First-principles data

(100)-oriented cubic AlFe10B3 surface in Fm-3m, cubic by r²SCAN => work function 4.41 eV
Mo2N in I41/amd, (101) surface by r²SCAN => work function 3.87 eV [measured: Mo2N (phase not stated): work function = 5.33 eV]